Relaxed structures from a DFT study of the etch step *RuCl3 + *Cl → RuCl4(g) (the Ru is an adatom, and takes Cl from the terrace) on RuAl(110) with 1.0 Cl per nm² on its terrace

They can include metastable forms and reference structures, such as a clean host or a free molecule. Learned potentials proposed many of the starting structures, and made any amorphous part.

A slab (Al32Cl4Ru33), relaxed in r2SCAN+rVV10 with the first 32 atoms held:
69
Lattice="11.9071 0 0 -5.9535 8.4196 0 0 0 22.5" pbc="T T F"
Al 1.488 0 6
Al 4.465 0 6
Al 7.442 0 6
Al 10.419 0 6
Ru 0 2.105 6
Ru 2.977 2.105 6
Ru 5.954 2.105 6
Ru 8.93 2.105 6
Al -1.488 4.21 6
Al 1.488 4.21 6
Al 4.465 4.21 6
Al 7.442 4.21 6
Ru -2.977 6.315 6
Ru 0 6.315 6
Ru 2.977 6.315 6
Ru 5.954 6.315 6
Ru 0 0 8.105
Ru 2.977 0 8.105
Ru 5.954 0 8.105
Ru 8.93 0 8.105
Al -1.488 2.105 8.105
Al 1.488 2.105 8.105
Al 4.465 2.105 8.105
Al 7.442 2.105 8.105
Ru -2.977 4.21 8.105
Ru 0 4.21 8.105
Ru 2.977 4.21 8.105
Ru 5.954 4.21 8.105
Al -4.465 6.315 8.105
Al -1.488 6.315 8.105
Al 1.488 6.315 8.105
Al 4.465 6.315 8.105
Ru 6.002 2.108 10.14
Ru -0.01 2.099 10.17
Ru 2.946 2.103 10.164
Ru 8.938 2.114 10.177
Al -1.491 4.218 10.193
Al 1.493 4.201 10.22
Al 4.468 4.212 10.229
Al 7.431 4.231 10.215
Ru -2.979 6.328 10.215
Ru 0.004 6.313 10.205
Ru 2.97 6.296 10.217
Ru 5.948 6.313 10.212
Al -4.452 8.411 10.23
Al -1.485 8.407 10.213
Al 1.507 8.414 10.244
Al 4.441 8.412 10.17
Al 4.524 2.07 11.978
Ru 11.811 0.007 12.249
Al 1.424 2.073 12.223
Al 7.476 2.142 12.22
Al 10.386 2.138 12.268
Ru -2.974 4.25 12.277
Ru -0.034 4.203 12.281
Al 1.499 6.249 12.273
Al 4.444 6.247 12.264
Al -4.48 6.371 12.289
Al -1.489 6.37 12.27
Ru 8.962 0.028 12.389
Ru 6.003 0.055 12.369
Ru 2.987 0.065 12.479
Ru 2.941 4.126 12.463
Ru 5.968 4.197 12.466
Ru 4.241 2.357 14.219
Cl 1.53 7.686 14.213
Cl 2.862 0.591 14.81
Cl 5.943 3.829 14.812
Cl 2.719 4.104 14.817

A slab (Al32Cl4Ru33), relaxed in r2SCAN+rVV10 with the first 32 atoms held:
69
Lattice="11.9071 0 0 -5.9535 8.4196 0 0 0 22.5" pbc="T T F"
Al 1.488 0 6
Al 4.465 0 6
Al 7.442 0 6
Al 10.419 0 6
Ru 0 2.105 6
Ru 2.977 2.105 6
Ru 5.954 2.105 6
Ru 8.93 2.105 6
Al -1.488 4.21 6
Al 1.488 4.21 6
Al 4.465 4.21 6
Al 7.442 4.21 6
Ru -2.977 6.315 6
Ru 0 6.315 6
Ru 2.977 6.315 6
Ru 5.954 6.315 6
Ru 0 0 8.105
Ru 2.977 0 8.105
Ru 5.954 0 8.105
Ru 8.93 0 8.105
Al -1.488 2.105 8.105
Al 1.488 2.105 8.105
Al 4.465 2.105 8.105
Al 7.442 2.105 8.105
Ru -2.977 4.21 8.105
Ru 0 4.21 8.105
Ru 2.977 4.21 8.105
Ru 5.954 4.21 8.105
Al -4.465 6.315 8.105
Al -1.488 6.315 8.105
Al 1.488 6.315 8.105
Al 4.465 6.315 8.105
Ru 3.017 6.32 10.141
Al 7.434 0.017 10.191
Al 10.443 0.017 10.199
Ru 0.008 2.126 10.219
Ru 2.971 2.109 10.222
Ru 5.955 2.096 10.215
Ru 8.928 2.11 10.195
Al -1.484 4.213 10.206
Al 1.496 4.217 10.229
Al 4.451 4.197 10.2
Al 7.438 4.204 10.204
Ru -2.985 6.317 10.167
Ru -0.02 6.317 10.163
Ru 5.947 6.306 10.178
Al -4.48 8.412 10.221
Al 4.473 0.008 10.256
Al 1.536 6.324 12.002
Al 7.421 6.222 12.237
Al -1.55 6.362 12.201
Al 4.458 2.03 12.279
Al 7.433 2.103 12.289
Al 10.432 2.071 12.269
Al 1.477 2.246 12.269
Ru 5.898 4.187 12.275
Ru 8.943 4.19 12.279
Al 4.49 6.364 12.255
Ru -3.066 8.378 12.319
Ru 2.979 8.413 12.271
Ru -0.071 4.284 12.441
Ru -5.926 8.385 12.37
Ru 3.019 4.261 12.467
Ru 0.055 8.358 12.501
Cl 1.475 0.857 14.182
Ru 1.231 5.941 14.251
Cl -0.33 4.247 14.795
Cl 2.875 4.384 14.819
Cl -0.205 7.701 14.784

A slab (Al32Cl4Ru33), relaxed in r2SCAN+rVV10 with the first 32 atoms held:
69
Lattice="11.9071 0 0 -5.9535 8.4196 0 0 0 22.5" pbc="T T F"
Al 1.488 0 6
Al 4.465 0 6
Al 7.442 0 6
Al 10.419 0 6
Ru 0 2.105 6
Ru 2.977 2.105 6
Ru 5.954 2.105 6
Ru 8.93 2.105 6
Al -1.488 4.21 6
Al 1.488 4.21 6
Al 4.465 4.21 6
Al 7.442 4.21 6
Ru -2.977 6.315 6
Ru 0 6.315 6
Ru 2.977 6.315 6
Ru 5.954 6.315 6
Ru 0 0 8.105
Ru 2.977 0 8.105
Ru 5.954 0 8.105
Ru 8.93 0 8.105
Al -1.488 2.105 8.105
Al 1.488 2.105 8.105
Al 4.465 2.105 8.105
Al 7.442 2.105 8.105
Ru -2.977 4.21 8.105
Ru 0 4.21 8.105
Ru 2.977 4.21 8.105
Ru 5.954 4.21 8.105
Al -4.465 6.315 8.105
Al -1.488 6.315 8.105
Al 1.488 6.315 8.105
Al 4.465 6.315 8.105
Al 1.425 4.218 10.091
Al 7.442 0.003 10.218
Al 10.423 0.023 10.194
Ru 0.022 2.088 10.211
Ru 2.963 2.119 10.23
Ru 5.963 2.102 10.182
Ru 8.929 2.107 10.182
Al -1.472 4.207 10.227
Al 4.505 4.197 10.191
Al 7.436 4.207 10.201
Ru -2.975 6.305 10.205
Ru 0.009 6.319 10.204
Ru 2.993 6.318 10.221
Ru 5.942 6.305 10.208
Al -4.46 8.4 10.209
Al -1.482 8.398 10.203
Al 4.506 2.056 12.166
Al -1.47 2.223 12.234
Ru 2.867 4.283 12.204
Ru 9.017 0.074 12.314
Al 1.502 1.913 12.323
Al 7.44 2.024 12.261
Ru 0.212 4.212 12.34
Ru 8.862 4.193 12.29
Al -1.436 6.15 12.277
Al 4.476 6.232 12.284
Al -4.477 6.335 12.278
Al 1.5 6.462 12.287
Ru -2.901 8.318 12.33
Ru 5.873 8.405 12.315
Ru 5.962 4.169 12.447
Ru -0.074 8.369 12.359
Ru 3.647 3.279 14.061
Cl 4.43 7.583 14.222
Cl 4.408 0.601 14.36
Cl 1.241 2.982 14.513
Cl 5.661 4.177 14.809

A slab (Al32Cl4Ru33, net moment 0.8 μB), relaxed in r2SCAN+rVV10 with the first 32 atoms held:
69
Lattice="11.9071 0 0 -5.9535 8.4196 0 0 0 22.5" pbc="T T F"
Al 1.488 0 6
Al 4.465 0 6
Al 7.442 0 6
Al 10.419 0 6
Ru 0 2.105 6
Ru 2.977 2.105 6
Ru 5.954 2.105 6
Ru 8.93 2.105 6
Al -1.488 4.21 6
Al 1.488 4.21 6
Al 4.465 4.21 6
Al 7.442 4.21 6
Ru -2.977 6.315 6
Ru 0 6.315 6
Ru 2.977 6.315 6
Ru 5.954 6.315 6
Ru 0 0 8.105
Ru 2.977 0 8.105
Ru 5.954 0 8.105
Ru 8.93 0 8.105
Al -1.488 2.105 8.105
Al 1.488 2.105 8.105
Al 4.465 2.105 8.105
Al 7.442 2.105 8.105
Ru -2.977 4.21 8.105
Ru 0 4.21 8.105
Ru 2.977 4.21 8.105
Ru 5.954 4.21 8.105
Al -4.465 6.315 8.105
Al -1.488 6.315 8.105
Al 1.488 6.315 8.105
Al 4.465 6.315 8.105
Al 1.407 4.219 10.094
Al 7.447 0.007 10.193
Al 10.426 0.022 10.193
Ru 0.022 2.086 10.214
Ru 2.967 2.129 10.242
Ru 5.951 2.093 10.203
Ru 8.931 2.105 10.189
Al -1.473 4.206 10.226
Al 4.527 4.196 10.176
Al 7.435 4.2 10.211
Ru -2.979 6.306 10.201
Ru 0.006 6.327 10.198
Ru 2.995 6.32 10.219
Ru 5.948 6.31 10.205
Al -4.455 8.409 10.192
Al -1.493 8.405 10.214
Ru 2.902 4.285 12.149
Al 4.477 2.037 12.249
Al -1.463 2.204 12.243
Ru 11.875 0 12.324
Ru 8.986 0.062 12.328
Al 7.441 2.05 12.264
Ru 0.179 4.214 12.347
Ru 8.882 4.193 12.296
Al -1.445 6.168 12.262
Al 4.499 6.261 12.274
Al 7.425 6.301 12.276
Al 1.494 6.423 12.271
Al 1.516 1.968 12.351
Ru -2.944 8.317 12.367
Ru -0.035 8.373 12.371
Ru 5.94 4.166 12.459
Ru 3.589 3.423 14.087
Cl 4.439 7.616 14.22
Cl 4.493 0.268 14.349
Cl 1.218 3.17 14.569
Cl 5.655 4.148 14.833

A slab (Al32Cl4Ru33, net moment 0.7 μB), relaxed in r2SCAN+rVV10 with the first 32 atoms held:
69
Lattice="11.9071 0 0 -5.9535 8.4196 0 0 0 22.5" pbc="T T F"
Al 1.488 0 6
Al 4.465 0 6
Al 7.442 0 6
Al 10.419 0 6
Ru 0 2.105 6
Ru 2.977 2.105 6
Ru 5.954 2.105 6
Ru 8.93 2.105 6
Al -1.488 4.21 6
Al 1.488 4.21 6
Al 4.465 4.21 6
Al 7.442 4.21 6
Ru -2.977 6.315 6
Ru 0 6.315 6
Ru 2.977 6.315 6
Ru 5.954 6.315 6
Ru 0 0 8.105
Ru 2.977 0 8.105
Ru 5.954 0 8.105
Ru 8.93 0 8.105
Al -1.488 2.105 8.105
Al 1.488 2.105 8.105
Al 4.465 2.105 8.105
Al 7.442 2.105 8.105
Ru -2.977 4.21 8.105
Ru 0 4.21 8.105
Ru 2.977 4.21 8.105
Ru 5.954 4.21 8.105
Al -4.465 6.315 8.105
Al -1.488 6.315 8.105
Al 1.488 6.315 8.105
Al 4.465 6.315 8.105
Ru 3.019 6.318 10.144
Al 7.437 0.016 10.19
Al 10.437 0.018 10.194
Ru 0.007 2.124 10.223
Ru 2.972 2.111 10.224
Ru 5.956 2.095 10.219
Ru 8.928 2.113 10.199
Al -1.483 4.214 10.203
Al 1.495 4.215 10.229
Al 4.454 4.197 10.197
Al 7.436 4.205 10.198
Ru -2.986 6.317 10.169
Ru -0.02 6.318 10.165
Ru 5.946 6.311 10.183
Al -4.474 8.414 10.215
Al 4.47 0.008 10.256
Al 1.537 6.322 12.002
Al 7.422 6.225 12.24
Al -1.55 6.361 12.202
Al 4.457 2.031 12.28
Al 7.432 2.1 12.292
Al 10.429 2.074 12.27
Al 1.478 2.247 12.271
Ru 5.901 4.186 12.28
Ru 8.938 4.191 12.28
Al 4.488 6.36 12.257
Ru -3.069 8.378 12.327
Ru 2.981 8.412 12.288
Ru -0.075 4.283 12.444
Ru 5.974 8.383 12.364
Ru 3.024 4.259 12.469
Ru 0.057 8.357 12.498
Cl 1.465 0.863 14.186
Ru 1.21 5.955 14.249
Cl -0.327 4.236 14.797
Cl 2.875 4.417 14.821
Cl -0.249 7.695 14.779

A slab (Al32Cl4Ru33, net moment 0.1 μB), relaxed in r2SCAN+rVV10 with the first 32 atoms held:
69
Lattice="11.9071 0 0 -5.9535 8.4196 0 0 0 22.5" pbc="T T F"
Al 1.488 0 6
Al 4.465 0 6
Al 7.442 0 6
Al 10.419 0 6
Ru 0 2.105 6
Ru 2.977 2.105 6
Ru 5.954 2.105 6
Ru 8.93 2.105 6
Al -1.488 4.21 6
Al 1.488 4.21 6
Al 4.465 4.21 6
Al 7.442 4.21 6
Ru -2.977 6.315 6
Ru 0 6.315 6
Ru 2.977 6.315 6
Ru 5.954 6.315 6
Ru 0 0 8.105
Ru 2.977 0 8.105
Ru 5.954 0 8.105
Ru 8.93 0 8.105
Al -1.488 2.105 8.105
Al 1.488 2.105 8.105
Al 4.465 2.105 8.105
Al 7.442 2.105 8.105
Ru -2.977 4.21 8.105
Ru 0 4.21 8.105
Ru 2.977 4.21 8.105
Ru 5.954 4.21 8.105
Al -4.465 6.315 8.105
Al -1.488 6.315 8.105
Al 1.488 6.315 8.105
Al 4.465 6.315 8.105
Al 1.488 0.013 10.163
Al 4.465 0.01 10.218
Al 7.442 0.004 10.231
Al 10.419 0.01 10.218
Ru 0.001 2.12 10.215
Ru 2.976 2.12 10.215
Ru 5.953 2.09 10.215
Ru 8.931 2.09 10.215
Al -1.488 4.2 10.217
Al 1.488 4.209 10.229
Al 4.465 4.201 10.217
Al 7.442 4.196 10.173
Ru -2.992 6.315 10.175
Ru -0.042 6.315 10.163
Ru 3.019 6.315 10.163
Ru 5.968 6.315 10.175
Al 1.488 6.314 11.989
Al -1.569 6.315 12.225
Al 4.546 6.316 12.224
Ru 0.066 0.018 12.286
Ru 2.911 0.018 12.286
Al 7.442 2.017 12.27
Al -1.484 2.1 12.279
Al 4.461 2.1 12.279
Al 1.488 2.202 12.268
Ru 6.002 4.184 12.286
Ru 8.882 4.185 12.286
Al 7.442 6.3 12.265
Ru -0.046 4.268 12.466
Ru 3.023 4.268 12.466
Ru -0.047 8.363 12.462
Ru 3.023 8.363 12.462
Ru 1.488 6.31 14.291
Cl -0.126 4.661 14.798
Cl 3.105 4.662 14.797
Cl -0.127 7.961 14.795
Cl 3.105 7.96 14.795

A slab (Al32Cl4Ru33), relaxed in r2SCAN+rVV10 with the first 32 atoms held:
69
Lattice="11.9071 0 0 -5.9535 8.4196 0 0 0 22.5" pbc="T T F"
Al 1.488 0 6
Al 4.465 0 6
Al 7.442 0 6
Al 10.419 0 6
Ru 0 2.105 6
Ru 2.977 2.105 6
Ru 5.954 2.105 6
Ru 8.93 2.105 6
Al -1.488 4.21 6
Al 1.488 4.21 6
Al 4.465 4.21 6
Al 7.442 4.21 6
Ru -2.977 6.315 6
Ru 0 6.315 6
Ru 2.977 6.315 6
Ru 5.954 6.315 6
Ru 0 0 8.105
Ru 2.977 0 8.105
Ru 5.954 0 8.105
Ru 8.93 0 8.105
Al -1.488 2.105 8.105
Al 1.488 2.105 8.105
Al 4.465 2.105 8.105
Al 7.442 2.105 8.105
Ru -2.977 4.21 8.105
Ru 0 4.21 8.105
Ru 2.977 4.21 8.105
Ru 5.954 4.21 8.105
Al -4.465 6.315 8.105
Al -1.488 6.315 8.105
Al 1.488 6.315 8.105
Al 4.465 6.315 8.105
Al 7.433 0.005 10.191
Al 10.435 0.001 10.195
Ru 0 2.106 10.19
Ru 2.977 2.105 10.167
Ru 5.954 2.104 10.19
Ru 8.93 2.105 10.2
Al -1.48 4.204 10.191
Al 1.494 4.225 10.227
Al 4.464 4.231 10.217
Al 7.425 4.209 10.195
Ru -2.98 6.306 10.189
Ru 0 6.315 10.181
Ru 2.98 6.323 10.189
Ru 5.953 6.315 10.209
Al -4.463 8.399 10.217
Al -1.494 8.405 10.227
Al 1.509 2.074 12.163
Al 4.445 2.137 12.164
Al -1.493 6.219 12.215
Al 7.459 6.261 12.248
Al 1.493 6.41 12.215
Al 4.448 6.367 12.248
Ru 8.937 0.049 12.282
Al -1.448 2.116 12.282
Al 7.403 2.092 12.282
Ru 8.924 4.16 12.281
Ru 0.041 4.228 12.369
Ru 2.907 4.248 12.42
Ru 5.895 4.227 12.375
Ru -5.895 8.403 12.375
Ru -2.909 8.382 12.418
Ru -0.042 8.402 12.369
Ru 2.976 2.105 14.264
Cl 4.409 0.17 14.433
Cl 1.543 4.038 14.433
Cl 1.019 0.727 14.567
Cl 4.936 3.48 14.568
